{"formula": "InZnTi₄N₂", "sg": "#187", "case": "uniaxial strain ε = -2% along [11̄00]", "xc": "DFT-r2SCAN", "average DOS within approximately ±0.2 eV of the Fermi level [states/eV per atom]": 0.459, "strain energy per atom [meV atom⁻¹]": 4.355, "applied uniaxial stress (σ > 0 for tension) [GPa]": -5.388}
{"formula": "Zr₃CuN", "sg": "#47", "xc": "GAM", "average DOS within approximately ±0.2 eV of the Fermi level [states/eV per atom]": 0.735}